Simulation summary

| crystal | space group | case | theory | remark | result | experimental value |
|---|---|---|---|---|---|---|
| Al2InSb3 | P3m1 | - | PBEsol | without LO-TO splitting | highest optical phonon frequency at Γ 317 cm-1 | - |
| SSe3Zr2 | P3m1 | - | GFN1-xTB (tight binding) | doubtful: it relaxed to a cell whose proportions differ from the given one's by over 8% | calculated bandgap energy 0.11 eV | - |
| As2In4NP | Pm | - | PBEsol+D3 | - | formation energy per atom -0.11 eV atom⁻¹ | - |
| Bi2TeSe | P3m1 | - | MACE-MPA-0+D3(BJ) (machine-learned potential) | without LO-TO splitting | highest optical phonon frequency at Γ 167 cm-1 | - |
| Cd2S3Se2Zn3 | R3m | - | MACE-MPA-0+D3(BJ) (machine-learned potential) | - | bulk modulus K 61 GPa | - |
| B20 AlPt | P213 | - | PET-OMat-S (machine-learned potential) | - | volume per atom 14.8 Å^3/atom | - |
| 4H-SeZn | - | under biaxial strain of +2.4% in the (0001) plane | PBEsol | doubtful | direction-averaged optical dielectric constant 7.497; directionally averaged long-wavelength refractive index 2.738 | unstrained SeZn (F-43m): refractive index = 2.66 (wavelength given as 500-600 nm); unstrained SeZn (phase not stated): electronic permittivity = 5.9 (optical dielectric constant) |
| GeSe | - | free-standing 2D crystal, biaxially strained in plane by +6% | PBEsol | - | electron affinity χ 3.86 eV | - |